Computed values

According to r2SCAN+rVV10, C7H14O6P2 (space group No. 15) has an electrons per atom (filled shells, O 2p) of 4.8 and a band centre from the valence band top (filled shells, O 2p) of -2.71 eV.
According to r2SCAN, C2GaMn2Ti (space group No. 194) has an electrons per atom (filled shells, Ga 4p) of 2.3, a band centre from the Fermi level (filled shells, Ga 4p) of -3.69 eV, an electrons per atom (filled shells, C 2p) of 3.4 and a band centre from the Fermi level (filled shells, C 2p) of -4.58 eV.
At the r2SCAN level, Sr2RhAgN (space group P4/mmm) shows an electrons per atom (filled shells, Rh 4d) of 8.1, a band centre from the Fermi level (filled shells, Rh 4d) of -2.67 eV, an electrons per atom (filled shells, Ag 4d) of 9.9, a band centre from the Fermi level (filled shells, Ag 4d) of -5.00 eV, an electrons per atom (filled shells, N 2p) of 4.3 and a band centre from the Fermi level (filled shells, N 2p) of -4.27 eV.
According to r2SCAN+U, AgNpO5Se (space group No. 2) has an electrons per atom (filled shells, Se 4p) of 2.1, a band centre from the valence band top (filled shells, Se 4p) of -5.38 eV, an electrons per atom (filled shells, O 2p) of 4.7 and a band centre from the valence band top (filled shells, O 2p) of -3.26 eV.
According to r2SCAN+rVV10, Bi2Sr2Zn (space group No. 72) has an electrons per atom (filled shells, Zn 3d) of 10, a band centre from the Fermi level (filled shells, Zn 3d) of -7.70 eV, an electrons per atom (filled shells, Bi 6s) of 1.8, a band centre from the Fermi level (filled shells, Bi 6s) of -10.75 eV, an electrons per atom (filled shells, Bi 6p) of 4.8 and a band centre from the Fermi level (filled shells, Bi 6p) of -1.94 eV.
According to r2SCAN+U+rVV10, Cl6MnTc (space group No. 5) has an electrons per atom (filled shells, Mn 3d) of 5.2, a band centre from the valence band top (filled shells, Mn 3d) of -2.65 eV, an electrons per atom (filled shells, Tc 4d) of 5.1, a band centre from the valence band top (filled shells, Tc 4d) of -3.00 eV, an electrons per atom (filled shells, Cl 3p) of 5.4 and a band centre from the valence band top (filled shells, Cl 3p) of -2.50 eV.
At the r2SCAN+rVV10 level, C12H24N3O12Sm (space group No. 146) shows an electrons per atom (filled shells, N 2p) of 3.7, a band centre from the valence band top (filled shells, N 2p) of -4.73 eV, an electrons per atom (filled shells, H 1s) of 0.6, a band centre from the valence band top (filled shells, H 1s) of -5.12 eV, an electrons per atom (filled shells, Sm 5d) of 1.1 and a band centre from the valence band top (filled shells, Sm 5d) of -3.36 eV.
At the r2SCAN level, Fe2In3La12 (space group No. 139) shows an electrons per atom (filled shells, La 5d) of 2.2, a band centre from the Fermi level (filled shells, La 5d) of -1.24 eV, an electrons per atom (filled shells, La 4f) of 0.1, a band centre from the Fermi level (filled shells, La 4f) of -0.90 eV, an electrons per atom (filled shells, Fe 3d) of 6.7 and a band centre from the Fermi level (filled shells, Fe 3d) of -2.53 eV.
At the r2SCAN+U level, Ba2CoO6Ti (space group No. 12) shows an electrons per atom (filled shells, O 2p) of 5.1 and a band centre from the valence band top (filled shells, O 2p) of -2.03 eV.
At the r2SCAN level, NiSc4Zn3 (space group No. 123) shows an electrons per atom (filled shells, Sc 3d) of 2.1, a band centre from the Fermi level (filled shells, Sc 3d) of -1.71 eV, an electrons per atom (filled shells, Ni 3d) of 8.9, a band centre from the Fermi level (filled shells, Ni 3d) of -2.05 eV, an electrons per atom (filled shells, Zn 3d) of 9.9 and a band centre from the Fermi level (filled shells, Zn 3d) of -7.26 eV.
At the r2SCAN+rVV10 level, C6H8CdI2N4 (space group No. 15) shows an electrons per atom (filled shells, H 1s) of 0.7, a band centre from the valence band top (filled shells, H 1s) of -7.33 eV, an electrons per atom (filled shells, I 5p) of 5.6 and a band centre from the valence band top (filled shells, I 5p) of -1.19 eV.
At the r2SCAN level, FeGaLa4 (space group No. 2) shows an electrons per atom (filled shells, Ga 4s) of 1.2, a band centre from the Fermi level (filled shells, Ga 4s) of -5.76 eV, an electrons per atom (filled shells, Ga 4p) of 2.1 and a band centre from the Fermi level (filled shells, Ga 4p) of -1.22 eV.